PBEsol predicts that Ga substituting for Mo at a ⟨100⟩ edge dislocation in molybdenum in Im-3m (Burgers vector ⟨100⟩, line along ⟨011⟩, glide plane (011), one defect per 8.9 Å of line) has a distance from Ga to its nearest atom (in the bulk) of 2.74 Å and a Löwdin charge of Ga (in the bulk) of -0.83 e. r²SCAN gives substitutional Ga on the As site at the As core of a Lomer dislocation in gallium(III) arsenide in F-43m (Burgers vector 1/2⟨110⟩, line along ⟨110⟩, glide plane (001), core structure: 5/7 ring, one defect per 16.0 Å of line) (remark: the crystal between the cell's cores is strongly sheared) a distance from Ga to its nearest atom (in the bulk, charge -1) of 2.38 Å, a Löwdin charge of Ga (in the bulk, charge -1) of -0.25 e and a Hirshfeld moment of Ga (in the bulk, charge -1) of 0.20 μB.